## HF adsorbed on Ir(211)
r²SCAN+rVV10//rev-vdW-DF2 results
remark: the same calculation in rev-vdW-DF2 missed its lab check on binding energies
harmonic free energy of adsorption at 10 Pa and 200 °C: 0.55 eV
harmonic free energy of adsorption at 10 Pa and 300 °C: 0.74 eV
harmonic free energy of adsorption at 10 Pa and 400 °C: 0.93 eV

## cyclo[C(CHCH2)CHCHCHCHCH] adsorbed on Ru(0001)
optB88-vdW//rev-vdW-DF2 results
remark: the same calculation in rev-vdW-DF2 missed its lab check on binding energies
harmonic free energy of adsorption at 10 Pa and 200 °C: -1.95 eV
harmonic free energy of adsorption at 10 Pa and 300 °C: -1.63 eV
harmonic free energy of adsorption at 10 Pa and 400 °C: -1.32 eV

## adsorbed AlHF2 on Mo(110)
optB88-vdW//rev-vdW-DF2 results
remark: the same calculation in rev-vdW-DF2 missed its lab check on binding energies; a bond is so stretched that an adsorbate may be little more than its pieces
harmonic free energy of adsorption at 10 Pa and 200 °C: -1.17 eV
harmonic free energy of adsorption at 10 Pa and 300 °C: -0.92 eV
harmonic free energy of adsorption at 10 Pa and 400 °C: -0.68 eV

## adsorbed CH3NCH2 on Si-terminated tetragonal MoSi2(112)
rev-vdW-DF2 results
remark: this method missed its lab check on binding energies
harmonic free energy of adsorption at 10 Pa and 200 °C: -0.27 eV
harmonic free energy of adsorption at 10 Pa and 300 °C: 0.01 eV
harmonic free energy of adsorption at 10 Pa and 400 °C: 0.28 eV

## (CH3)3CNH2 adspecies on the Si termination of Mo5Si3(110)
optB88-vdW//rev-vdW-DF2 results
remark: the same calculation in rev-vdW-DF2 missed its lab check on binding energies
harmonic free energy of adsorption at 10 Pa and 200 °C: 0.23 eV
harmonic free energy of adsorption at 10 Pa and 300 °C: 0.50 eV
harmonic free energy of adsorption at 10 Pa and 400 °C: 0.76 eV

## adsorbed SiH2Cl2 on Rh(211)
rev-vdW-DF2 results
remark: this method missed its lab check on binding energies
harmonic free energy of adsorption at 10 Pa and 200 °C: 0.32 eV
harmonic free energy of adsorption at 10 Pa and 300 °C: 0.56 eV
harmonic free energy of adsorption at 10 Pa and 400 °C: 0.80 eV

## cyclo[CH(SiI3)CHCHCHCH] adsorbed on Si-terminated C49-TiSi2(021) (axes a < c < b)
rev-vdW-DF2 results
remark: this method missed its lab check on binding energies
harmonic free energy of adsorption at 10 Pa and 200 °C: 0.22 eV
harmonic free energy of adsorption at 10 Pa and 300 °C: 0.54 eV
harmonic free energy of adsorption at 10 Pa and 400 °C: 0.87 eV